Simulation summary

Within r2SCAN+rVV10, Br1 Cu1 Hg1 Se1 (011) in Pmma, No. 51 is found to have an E_surf of 0.32 J/m².
The (010) surface of IrAs2 in Fdd2 was studied in r2SCAN meta-GGA, where its work function equals 5.10 eV.
Mg3NiO4 (magnesium nickel oxide) in Pm-3m, No. 221 was studied in r2SCAN+U+rVV10, where its lowest hole effective mass in any crystal direction equals 1.64 m_e, its maximum eigenvalue of the hole effective-mass tensor equals 1.64 m_e, its energy separation between the VBM and the opposite-spin valence band edge equals 0.00 eV and its vertical energy spacing from the valence band edge to the next band below equals 0.00 eV.
Within r2SCAN meta-GGA, the (0001) surface of CoRuPd in R-3m (remark: on (0001), next to Pd) is found to have a r2SCAN E_act for surface dissociation of H2O (gas-phase initial state) of 1.10 eV, an activation barrier Ea for H2O(ads) dissociation calculated with the r2SCAN functional of 1.40 eV, a transition-state (TS) energy for H2O splitting at the r2SCAN level of 1.10 eV and a r2SCAN final-state (FS) energy of H2O split into neighbouring adsorbates of 0.44 eV.
Within the study of a defect (r2SCAN, against HSE06's band edges), interstitial H in ScGaTe2Se in Pnma is found to have a mid-gap defect formation energy in the most favourable chemical-potential limit of 1.71 eV.
A (01-18) slab of CsY3Te4 (cesium yttrium telluride) in R-3m, No. 166 was studied in r2SCAN+rVV10, where its E_surf equals 0.48 J/m².
KVF6 in R-3m was studied in r2SCAN meta-GGA, where its formation enthalpy equals -3.09 eV per atom.
Be6 Mg4 O25 P6 in P23, No. 195 was studied in HSE06 hybrid DFT, where its calculated direct band gap equals 6.45 eV.